Computed values

Experiment gives unstrained Si (phase not stated) a hole mass of 0.16 m_e (smallest effective mass).
Task: estimate the SCC-DFTB (tight binding) result for hexagonal diamond silicon (space group P6₃/mmc) (biaxial ε∥ = +0.5%, (10-10) plane).
Answer: orientationally averaged effective hole mass (harmonic average) 0.202 m_0, E(ε) − E(0) 0.674 meV atom⁻¹ and average of the two in-plane principal stresses (tension taken as positive) 1.054 GPa